First-principles data

LiAgCl2 (R-3m) by PBEsol => atomic volume 18.5 Å³/atom
BaSrRu2O6 (Amm2) by PBEsol => E_f -1.78 eV/atom
TiSSe, free-standing 2D crystal, at the lattice parameters of SnSSe by HSE06 => calculated lowest direct bandgap 1.145 eV
CaAl2Si2 (P-3m1), at the lattice parameters of SrAl2Si2 by PBEsol => calculated energy gap 0.00 eV; vs measured: unstrained CaAl2Si2 (CaAl2Si2 type, P-3m1): band gap 0 eV (a metal, no gap)
Hf2TiRuN4 (Pmmm), under an applied pressure of 4 GPa by LDA => atomic volume 10.2 Å³/atom
MnLa2Se2Te2, free-standing 2D crystal by r2SCAN => calculated energy gap 1.55 eV
Tl5HgVO6 (P-31c) by PBE+U => a-axis length 6.158 Å, c 14.24 Å
HfW2S3Se3, sheet, +1.5% biaxial strain in its plane by PBEsol (remark: without LO-TO splitting) => highest optical phonon frequency at Γ 398 cm⁻¹
BeCd2HgTe4 (Pm), biaxially strained by -1.5% in the (010) plane by PBE => maximum first-shell bond length around mercury 2.851 Å, out-of-plane strain ε_⊥ for the (010) orientation 1.291 %
PtNi3SiGe3 (Pm), -1.6% [001] uniaxial strain by PBEsol => DOS near E_F (about ±0.2 eV) 0.295 states/eV per atom, E_strain 1.569 meV/atom, uniaxial stress (tension positive) -2.244 GPa
ZnSnO3 (zinc tin trioxide) (R32) by PBEsol => elastic constant C13 111.1 GPa, elastic constant C33 246.6 GPa, elastic constant C44 52.95 GPa, isotropic Poisson ratio (VRH) 0.351, longitudinal acoustic velocity (polycrystalline average) 6.040 km/s, transverse wave speed c_T in a polycrystalline solid 2.894 km/s
Ag2InSn (P3m1), biaxially strained by +1% in the (0001) plane by r2SCAN => calculated energy gap 0.00 eV